Simulation summary

Q: What does vdW-DF-cx give for molybdenum-site lead (14-fold site) in Mo$_{4}$Cr$_{3}$ [#65] (1 in 16)?
A: The density of states within about 0.4 eV of the Fermi energy is 0.972 states/eV per atom.

Q: What does DFT (LDA) give for TaIrCo$_{4}$ [#216]?
A: The density of states within about 0.4 eV of the Fermi energy is 1.517 states/eV per atom, the spin polarization around the Fermi energy is -42.21 % and the largest single-site spin moment (m$_{max}$) is 1.100 μB.

Q: What does DFT-HSE06 give for Y$_{4}$InS$_{2}$ [#11]?
A: The density of states within about 0.4 eV of the Fermi energy is 0.497 states/eV per atom.

Task: estimate the DFT-r2SCAN result for Ru$_{3}$Ir$_{2}$Co [#164].
Answer: density of states within about 0.4 eV of the Fermi energy 0.989 states/eV per atom, spin polarization around the Fermi energy -7.80 % and largest single-site spin moment (m$_{max}$) 1.981 μB

Q: What does r2SCAN+rVV10 give for a neutral Ni vacancy in Ca2PtNiN [P4/mmm] (30-atom cell) (remark: doubtful)?
A: The density of states within about 0.4 eV of the Fermi energy is 0.219 states/eV per atom, the spin polarization around the Fermi energy is -6.24 %, the total spin magnetic moment of the cell is 2.005 μB and the largest single-site spin moment (m$_{max}$) is 0.820 μB.

Task: estimate the MS1 result for selenium-site sulfur (6-fold site) in YSc$_{6}$Se$_{8}$ [#139] (1 in 16).
Answer: density of states within about 0.4 eV of the Fermi energy 0.413 states/eV per atom

Task: estimate the DFT-PBEsol result for HfAgGe$_{2}$ [#129].
Answer: density of states within about 0.4 eV of the Fermi energy 0.372 states/eV per atom

Q: What does DFT-r2SCAN give for HfTi$_{3}$Mn$_{3}$Ir [#47] (remark: doubtful)?
A: The density of states within about 0.4 eV of the Fermi energy is 0.675 states/eV per atom, the spin polarization around the Fermi energy is -69.04 %, the polycrystalline shear modulus in the Voigt-Reuss-Hill approximation is 77.47 GPa, the E$_{VRH}$ is 199.2 GPa, the largest single-site spin moment (m$_{max}$) is 1.447 μB and the mixing energy relative to Hf$_{4}$Mn$_{3}$Ir and Ti$_{4}$Mn$_{3}$Ir in the Pmmm structure is 24.88 meV/atom.

Q: What does HISS+SOC give for a neutral O vacancy (site 2 of 3) in La3InO3 [C2/m] (28-atom cell) (remark: doubtful)?
A: The density of states within about 0.4 eV of the Fermi energy is 0.170 states/eV per atom.

Task: estimate the MS1 result for hafnium-site tantalum in Hf$_{2}$Zr$_{3}$Sb$_{3}$ [#193] (1 in 8).
Answer: density of states within about 0.4 eV of the Fermi energy 0.803 states/eV per atom

Task: estimate the DFT-HSE06 result for gallium-site mercury in CaZn$_{3}$Ga [#107] (1 in 5).
Answer: density of states within about 0.4 eV of the Fermi energy 0.353 states/eV per atom

Task: estimate the BEEF-vdW result for Pd substituting for Au in NiAu3As8 [R-3] (8.33% Pd).
Answer: density of states within about 0.4 eV of the Fermi energy 0.410 states/eV per atom